Simulation summary

Be1 Cu2 Ge1 S4 (I-42m) by PBEsol (remark: doubtful) -> effective mass of electrons 0.40 m_e
MgLa2HfO6 (R-3) by r²SCAN -> effective mass of electrons 2.56 m_e
Ba2 Br6 Na1 Tl1 (R3) by r²SCAN -> effective mass of electrons 1.14 m_e
Ga1 P1 Se2 Te2 (P1) by LDA+SOC -> effective mass of electrons 0.67 m_e